With r2SCAN meta-GGA, we obtain for MgZr₃N₄ [Pm3̄m, No. 221] a surface energy for the energetically favored orientation and termination of 1.53 J/m^2.
Calculations on Mn₉Al [P4/m, No. 83] with r2SCAN meta-GGA yield a surface energy for the energetically favored orientation and termination of 1.90 J/m^2, an electron work function for the energetically most favorable surface orientation and termination of 4.14 eV and a proportion of aluminum on the lowest-energy crystal face as viewed from above of 57 %.